DFT results

[harmonic transition-state theory on optB88-vdW//rev-vdW-DF2] reaction Rh(MeCp)(chd)* → Rh(MeCp)* + chd* on Rh(111) precovered with 7.6 CO per nm², 1.57 nm² cell, chd: 1,3-cyclohexadiene (remark: the same calculation in rev-vdW-DF2 missed its lab check on clean surfaces' barriers; the barrier may be too high, as the path starts above the reactants' lowest state; may be too fast, as any rise to the separated fragments isn't counted): log10 kf(200 °C) in s⁻¹ = 0.5, log10 kf(300 °C) in s⁻¹ = 2.5, log10 kf(400 °C) in s⁻¹ = 4.0
[harmonic transition-state theory on r2SCAN+rVV10//rev-vdW-DF2] SiHCl3* → SiHCl2* + Cl* step on CsCl-type RuSi(110) with Ru/Si termination and a tmm precoverage of 2.1 nm⁻², 0.97 nm² cell, tmm: trimethylenemethane (remark: the same calculation in rev-vdW-DF2 missed its lab check on clean surfaces' barriers; it may split as it lands): log10 kf(200 °C) in s⁻¹ = 5.0, log10 kf(300 °C) in s⁻¹ = 6.2, log10 kf(400 °C) in s⁻¹ = 7.1